At the PBE+D3(BJ) level, GeSSe [No. 156] (remark: without LO-TO splitting) shows a highest phonon wavenumber at q = 0 (without LO–TO splitting) of 348 cm-1.